chalcopyrite SnZnAs₂ by DFT (r2SCAN) -> a-axis length 5.864 Å, lattice parameter c 11.77 Å [experiment: a = 5.851, c = 11.704 Å (chalcopyrite, 298 K)]
(111)-oriented Cu surface (No. 225), film thickness 16.4 Å by DFT (PBE) -> workfunction 4.88 eV [experiment: work function = 4.86 eV (single crystal, (111) face, photoelectric)]
(0001)-oriented InGaO₃ surface (No. 148), film thickness 4.7 Å by DFT (PBEsol) -> ionization energy 5.34 eV
Cs3CuO (P63/mmc) by SevenNet-l3i5 (machine-learned potential) -> ΔH_f -0.35 eV atom⁻¹